DFT results

Fe3Ni (P42/mmc) | r2SCAN | highest magnetic moment on any atom: 3.02 μB | magnetization: 2.34 T | magnitude of the spin polarisation P at the Fermi energy: 60 % | ferromagnetic stabilization energy relative to the lowest competing magnetic order: 199 meV per magnetic atom
TiBr2 (titanium dibromide) (Fd-3m) | r2SCAN+U+rVV10 | maximum altermagnetic spin splitting: 0.18 eV | mean altermagnetic spin-splitting energy ⟨ΔE⟩: 0.030 eV | E(lowest non-altermagnetic order) − E(lowest altermagnetic order): 1.5 meV per magnetic atom
RbBiF6 (P42/mcm) | PBE0 | theoretical minimum direct band gap: 6.48 eV | theoretical SOC-corrected band gap: 6.52 eV | density ρ: 4.19 g/cm³ | formation energy with respect to competing phases: -95 meV/atom
K2MnSnTe4 (I-42m) | r2SCAN+rVV10 | highest magnetic moment on any atom: 4.43 μB | magnetization: 0.00 T | ferromagnetic stabilization energy relative to the lowest competing magnetic order: -12 meV per magnetic atom
BaCo2O4 (Pmmn) | r2SCAN+U | theoretical minimum direct band gap: 2.73 eV
LaSbAs (C2/m) | r2SCAN+rVV10 | V/N: 27.0 A^3/atom
cubic perovskite BaNbO3 | PBE | formation enthalpy: -2.84 eV atom⁻¹
CaZn2Al2 (I4/mmm) | r2SCAN | V/N: 19.0 A^3/atom
Li4TeO5 (P-1) | r2SCAN | density ρ: 4.29 g/cm³ | formation energy with respect to competing phases: -45 meV/atom | cohesive energy (E_coh): 4.19 eV atom⁻¹
Ni2B7P11 (Imm2) | PBE | density ρ: 3.56 g/cm³ | formation energy with respect to competing phases: 32 meV/atom | cohesive energy (E_coh): 4.97 eV atom⁻¹ | density of states at the Fermi energy: 0.11 per eV per atom
LiThGeF7 (P1) | HSE06 | theoretical electronic band gap: 6.19 eV
CrB2O4 (P21/c), double counting: following, kelvin: 600 | PBEsol+DMFT at 600 K | mean long-time local moment on chromium in dynamical mean-field theory: 3.9 μB